DFT results

Crystal; Case; Method; Remark; Result
bare Ru(0001); "reaction Ru(EtCp)2 → C14H17Ru* + H* (by C-H scission; Ru(EtCp)2 = bis(ethylcyclopentadienyl)ruthenium) at a full inhibitor layer of trimethoxy(propyl)silane (bound by Si(nPr)(OMe)3 → SiC6H15O3* + ½ H2; 1.9 per nm²), less one molecule per cell,, 1.57 nm² cell, gas at 10 Pa"; transition-state theory on r²SCAN+rVV10; "not checked against measurements; assumes that the H is carried off; with estimated vibrations"; "log10 of the net rate per site in s⁻¹, ignoring competing reactions (150 °C) 4.2; log10 of the net rate per site in s⁻¹, ignoring competing reactions (250 °C) 4.1; log10 of the net rate per site in s⁻¹, ignoring competing reactions (350 °C) 4.1"
a-SiO2 slab with 4.1 surface OH per nm²; "reaction O-H* + Ru(PhEt)(Et-chd) → O-Ru(PhEt)(Et-chd·H)* (Ru(PhEt)(Et-chd) = (1-ethyl-1,4-cyclohexadiene)(ethylbenzene)ruthenium) at a full inhibitor layer of trimethoxy(propyl)silane (bound by Si(nPr)(OMe)3 + H* → SiC5H13O2* + CH4O; 2.8 per nm²), cell footprint 1.45 nm², gas pressure set to 10 Pa"; transition-state theory on HSE06-D3(BJ)//r²SCAN+rVV10; "not checked against measurements; a structure isn't fully relaxed; crowded by its periodic images; from a constrained structure, not a true saddle; one patch of a glass that a learned potential made; the final products' energy is unknown; the slab has a lower form; with estimated vibrations"; "log10 of the net rate per site in s⁻¹, ignoring competing reactions (150 °C) -71.2; log10 of the net rate per site in s⁻¹, ignoring competing reactions (250 °C) -58.0; log10 of the net rate per site in s⁻¹, ignoring competing reactions (350 °C) -49.1"
pristine Cu(111); "reaction HfCp(NMe2)3 → C11H22HfN3* + H* (by C-H scission; HfCp(NMe2)3 = (cyclopentadienyl)tris(dimethylamido)hafnium) at a full inhibitor layer of methanethiol (bound by MeSH → CH3S* + ½ H2; 6.1 per nm²), cell footprint 1.48 nm², gas pressure set to 10 Pa"; transition-state theory on r²SCAN+rVV10; "not checked against measurements; assumes that the H is carried off; other bonds change too; the inhibitors move aside, over an unknown barrier; with estimated vibrations"; "log10 of the net rate per site in s⁻¹, ignoring competing reactions (150 °C) -18.8; log10 of the net rate per site in s⁻¹, ignoring competing reactions (250 °C) -15.7; log10 of the net rate per site in s⁻¹, ignoring competing reactions (350 °C) -13.6"
a-HfO2 slab with 6.7 surface OH per nm²; "reaction O-H* + MoO2Cl2 → O-MoO2Cl* + HCl at a full inhibitor layer of butylphosphonic acid (bound by BuPO3H2 + OH* → PC4H10O3* + H2O; 3.3 per nm²), less one molecule per cell,, cell footprint 1.19 nm², gas pressure set to 10 Pa"; transition-state theory on HSE06-D3(BJ)//r²SCAN+rVV10; "not checked against measurements; one patch of a glass that a learned potential made; with estimated vibrations"; "log10 of the net rate per site in s⁻¹, ignoring competing reactions (250 °C) 2.3; log10 of the net rate per site in s⁻¹, ignoring competing reactions (400 °C) 1.6; log10 of the net rate per site in s⁻¹, ignoring competing reactions (550 °C) 1.1"
a-Al2O3 slab with 7.2 surface OH per nm²; "reaction [C2H5O]* + Mo(CO)6 → [C2H5O]Mo(CO)5* + CO at a full inhibitor layer of ethanol (bound by EtOH + OH* → C2H5O* + H2O; 5.4 per nm²), less one molecule per cell,, cell footprint 1.11 nm², gas pressure set to 10 Pa"; transition-state theory on rev-vdW-DF2//r²SCAN+rVV10; "not checked against measurements; one patch of a glass that a learned potential made; the slab has a lower form; with estimated vibrations"; "log10 of the net rate per site in s⁻¹, ignoring competing reactions (150 °C) -16.6; log10 of the net rate per site in s⁻¹, ignoring competing reactions (250 °C) -13.5; log10 of the net rate per site in s⁻¹, ignoring competing reactions (350 °C) -11.4"
NH2/NH-terminated amorphous Si3N4 (4.3 NH2/nm², 4.3 NH/nm²); "reaction [C2H3O2]* + Mo(cht)(CO)3 → [C2H3O2]Mo(cht)(CO)2* + CO (Mo(cht)(CO)3 = tricarbonyl(cycloheptatriene)molybdenum) at a full inhibitor layer of acetic acid (bound by AcOH + NH2* → C2H3O2* + NH3; 4.3 per nm²), cell footprint 1.16 nm², gas pressure set to 10 Pa"; transition-state theory on r²SCAN+rVV10; "not checked against measurements; an unconfirmed saddle; its edge-sharing tetrahedra may be unusually reactive; one patch of a glass that a learned potential made; the slab has a lower form; with estimated vibrations"; "log10 of the net rate per site in s⁻¹, ignoring competing reactions (150 °C) -13.2; log10 of the net rate per site in s⁻¹, ignoring competing reactions (250 °C) -10.9; log10 of the net rate per site in s⁻¹, ignoring competing reactions (350 °C) -9.3"
pristine W(110); "reaction [C2H3O2]* + MoCl5 → Cl* + [C2H3O2]MoCl4* at a full inhibitor layer of acetic acid (bound by AcOH → C2H3O2* + ½ H2; 7.4 per nm²), cell footprint 1.48 nm², gas pressure set to 10 Pa"; transition-state theory on optB88-vdW//r²SCAN+rVV10; "not checked against measurements; each molecule is taken to wait as the bound ion; the adsorbed precursor is ionized, so this holds only at about one per cell; the product can fall back, so it assumes a further step that takes 1 s; with estimated vibrations"; "log10 of the net rate per site in s⁻¹, ignoring competing reactions (250 °C) -16.9; log10 of the net rate per site in s⁻¹, ignoring competing reactions (400 °C) -12.0; log10 of the net rate per site in s⁻¹, ignoring competing reactions (550 °C) -11.9"
pristine Mo(110); "reaction MoO2(acac)2 → MoO(acac)2* + O* (MoO2(acac)2 = bis(acetylacetonato)dioxomolybdenum) at a full inhibitor layer of aniline (bound by aniline → C6H6N* + ½ H2; 2.6 per nm²), cell footprint 1.54 nm², gas pressure set to 10 Pa"; transition-state theory on rev-vdW-DF2//r²SCAN+rVV10; "not checked against measurements; from a constrained structure, not a true saddle; the product can fall back, so it assumes a further step that takes 1 s; with estimated vibrations"; "log10 of the net rate per site in s⁻¹, ignoring competing reactions (150 °C) -5.0; log10 of the net rate per site in s⁻¹, ignoring competing reactions (250 °C) -5.1; log10 of the net rate per site in s⁻¹, ignoring competing reactions (350 °C) -6.3"
TiN(111), with a full layer of O in the places of the next N, and H on one O in three; "reaction Ru(tmm)(CO)3 → Ru(tmm)(CO)2* + CO (Ru(tmm)(CO)3 = tricarbonyl(trimethylenemethane)ruthenium) at a full inhibitor layer of trimethoxy(propyl)silane (bound by Si(nPr)(OMe)3 + H* → SiC5H13O2* + CH4O; 1.8 per nm²), 1.62 nm² cell, gas at 10 Pa"; transition-state theory on optB88-vdW//r²SCAN+rVV10; "not checked against measurements; from a constrained structure, not a true saddle; the separated products may be too high; with estimated vibrations"; "log10 of the net rate per site in s⁻¹, ignoring competing reactions (150 °C) -17.4; log10 of the net rate per site in s⁻¹, ignoring competing reactions (250 °C) -14.1; log10 of the net rate per site in s⁻¹, ignoring competing reactions (350 °C) -11.8"